Computed values

HSE06 gives a neutral Pt_Zr center (14-fold site) in CuPtZr4 [P4/mmm] (24 atoms per supercell, pure elements as reference) (remark: doubtful: it includes the strain energy of another functional's geometry) an E_f of -0.24 eV.